crystal  space group  case  method  remark  result
Si(111), with one F on each top Si atom  -  Cl atom (bonded to Si of the surface) of reacted ZrCl4 (split into Cl3FZr (with F from the slab, on F) and Cl (on Si)), coverage 0.87 per nm²  r²SCAN+rVV10  an idealized termination; other products may be lower  Cl–Si bond length to the surface 2.08 angstrom; height above the topmost non-hydrogen atom of the adsorbate-free surface 0.5 angstrom
gaseous CaMe  -  name: methylcalcium  binary-encounter-Bethe (BEB) theory on G0W0 levels//ωB97X-D3(BJ)  not checked against measurements  electron-impact TICS at 8 eV 1.28 Å²; electron-impact TICS at 10 eV 2.57 Å²; electron-impact TICS at 12 eV 3.61 Å²; electron-impact TICS at 15 eV 5.18 Å²; electron-impact TICS at 20 eV 6.95 Å²; electron-impact TICS at 30 eV 8.66 Å²
amorphous Ga-Zn-O with Ga:Zn = 1:1  -  Zn atom (bonded to 4 O; 2.89 Å from the defect) at an O vacancy (charge 0; the missing O was bonded to 1 Ga and 2 Zn; nearest metals Ga at 1.5 Å, Zn at 1.6 Å, Zn at 1.8 Å, Zn at 2.9 Å and Zn at 3.8 Å)  DFT-r2SCAN  such values missed their lab check; a learned potential made the glass  C_Q (e²qQ/h) of ⁶⁷Zn 26.9 MHz; electric-field-gradient (EFG) asymmetry η 0.54
monoclinic InGaZnO4  P2/m, no. 10  N–N defect pair (N_O–N_O), Ga and Zn ordered in rows, charge +1, spin 1/2, on the O site with 2 Ga and 2 Zn at a mean 1.99 Å and the O site with 2 Ga and 2 Zn at a mean 1.99 Å, about C2h symmetry, nucleus: N with 1 N at 1.39 Å, 1 Ga at 1.85 Å and 2 Zn at 2.27 to 2.29 Å, part of the defect and with the most spin, mean of 2 alike  PBEsol on HSE06 geometries  -  ¹⁴N isotropic hyperfine coupling constant 10.5 MHz; nitrogen-14 anisotropic hyperfine parameter (A∥ − a)/2 19.0 MHz; N↑ − N↓ in the atom's Voronoi cell 0.377 electrons
the reaction MoO2Br2* → MoOBr2* + O* on Mo(110) precovered with 3.6 C2H5 per nm²  -  1.12 nm² cell  harmonic transition-state theory on r²SCAN+rVV10//rev-vdW-DF2  the same calculation in rev-vdW-DF2 missed its lab check on clean surfaces' barriers; the layer rearranges into a higher form than its reference, and a lower one may exist; may be too fast, as any rise to the separated fragments isn't counted  decadic logarithm of the forward rate coefficient in s⁻¹ at 200 °C 11.4; decadic logarithm of the forward rate coefficient in s⁻¹ at 300 °C 11.6; decadic logarithm of the forward rate coefficient in s⁻¹ at 400 °C 11.7; decadic logarithm of the reactive sticking coefficient at 300 °C in the absence of blocking by the layer 0.0
MoOCl4 on tetragonal MoSi2(112), Si-terminated, precovered with N(CH3)2 (3.2 nm⁻²)  -  slab cell with a surface area of 1.24 nm²  rev-vdW-DF2  -  d(Mo_ads–Si_surf), shortest 2.77 angstrom; shortest Mo_ads–Mo_surf distance 3.22 angstrom; d(Cl_ads–Si_surf), shortest 2.23 angstrom; d(O_ads–Si_surf), shortest 1.70 angstrom; maximum Mo-Cl bond length within the adsorbate 2.63 angstrom; intramolecular Mo–O bond length of the adsorbed species 1.89 angstrom
free-standing (001) slab of monoclinic (P21/c) ZrO2 with 6 cation layers  -  p(2×1), clean surfaces, 1 substitutional Al at Zr sites with 1 F at O sites per 54 Å² cell, dopants in the middle of the film  r²SCAN+rVV10  not checked against measurements  average ECN of Al 5.1; average bond length d_avg at the Al site 1.907 angstrom; ⟨q_Bader⟩ of Al 2.52 e; ⟨CN⟩(F–cation) 2; average bond length d_avg at the F site 2.260 angstrom; ⟨q_Bader⟩ of F -0.83 e
near-interface oxygen interstitial in HfO2/SiO2/strained Si0.75Ge0.25(001) (lattice-matched in plane to Si)  -  0.0 Å into the Si0.75Ge0.25 from interface 1, the upper (001) face of Si0.75Ge0.25 against SiO2, bonded to 2 Si at charge 0, bonded to 2 Si at charge -2  HISS  one site in one model; shallow levels aren't counted; the defect moves or rebonds away from this site  lowest-energy charge state over the entire Si0.75Ge0.25 bandgap 0.00 e
amorphous Ga-Zn-O with Ga:Zn = 5:1  -  O atom (of a hydroxyl; neighbours Ga at 1.87 Å (which has 4 O), Ga at 1.91 Å (4 O); H at 0.988 Å; 0.99 Å from the defect) at two interstitial H from a split H2 (charge 0; as one H on metal and a hydroxyl; the metals nearest to either H are Ga at 1.6 Å, Ga at 2.4 Å, Ga at 2.5 Å, Zn at 2.8 Å and Ga at 3.0 Å)  LAK on r²SCAN geometries  such values missed their lab check; a learned potential made the glass  ¹⁷O quadrupolar coupling constant C_Q 7.28 MHz; electric-field-gradient (EFG) asymmetry η 0.54
a-InGaZnO (In:Ga:Zn = 1:1:2)  -  O atom (bonded to 1 In, 2 Ga and 1 Zn; 3.22 Å from the defect) at interstitial H (charge +1; as a hydroxyl; nearest metals Zn at 2.4 Å, In at 2.6 Å, In at 2.7 Å, Zn at 2.9 Å and Zn at 3.0 Å)  DFT-r2SCAN  such values missed their lab check; a learned potential made the glass  ¹⁷O quadrupolar coupling constant C_Q 2.97 MHz; electric-field-gradient (EFG) asymmetry η 0.60
tetragonal GeO2  -  vanadium-for-Ge substitution, charge -1, spin 1, about D2h symmetry, nucleus: V with 6 O at 1.97 Å, part of the defect and with the most spin  DFT-HSE06  transition-metal guests' couplings missed their lab check; the orbital term is left out, and may be large  weakest principal component of the vanadium-51 hyperfine coupling -51.8 MHz; ⁵¹V principal hyperfine parameter Aii of intermediate magnitude -149 MHz; strongest principal component of the vanadium-51 hyperfine coupling -167 MHz; isotropic hyperfine coupling of vanadium-51 due to core polarisation -236 MHz
amorphous In-Zn-O with In:Zn = 1:2  -  O atom (neighbours Zn at 2.04 Å (which has 4 O), In at 2.12 Å (5 O), In at 2.16 Å (6 O), In at 2.25 Å (6 O)), quenched structure 1, no defects, broadening of 1 eV, energy axis shifted so the ZnO peak matches experiment  r²SCAN with half a core hole  not checked against measurements; a learned potential made the glass  O K-edge σ_abs at peak 1 of 2 0.92 Mb; maximum cross-section σ_max of O K-edge absorption peak 2 of 2 1.19 Mb